Calculated properties

Formula	Space group	System	Theory	Remark	Result
In₂GaAl₂Sb₅	Cm, No. 8	-	PBE	-	computed gap between the highest occupied and lowest unoccupied levels 0.000 eV
Ge₂SiC₃	Cm, No. 8	Sb substituting for Ge (Sb_Ge) (3-fold site), on 1 of 12 sublattice sites	LDA	-	computed gap between the highest occupied and lowest unoccupied levels 0.000 eV
CdI2-type SnSe₂	-	Ga substituting for Sn (Ga_Sn), on 1 of 9 sublattice sites	PBEsol+D3(BJ)	doubtful: the moment doesn't fit the electron count, so bands are partly filled on this k-mesh	computed gap between the highest occupied and lowest unoccupied levels 0.000 eV
Ga7As3Sb4	Cm	Ge substituting for Ga (site 7 of 7), 3.57% Ge	r²SCAN	-	computed gap between the highest occupied and lowest unoccupied levels 0.000 eV
C	-	F substituting for C in a sheet, 1 in 32	PBE	-	computed gap between the highest occupied and lowest unoccupied levels 0.000 eV
SnSi7	Amm2	neutral Si-on-Sn antisite, 32-atom cell	GFN1-xTB (tight binding)	-	computed gap between the highest occupied and lowest unoccupied levels 0.062 eV
Pb₃S₂Se	P3̄m1, No. 164	neutral S vacancy (V_S) (site 2 of 2), 36 atoms/cell	PBE	-	computed gap between the highest occupied and lowest unoccupied levels 0.063 eV
In₃Ga₂AlN₆	Cm, No. 8	neutral Ga interstitial (Gaᵢ), 36 atoms/cell	r²SCAN	-	computed gap between the highest occupied and lowest unoccupied levels 0.000 eV; computed max. energy gap near EF 0.237 eV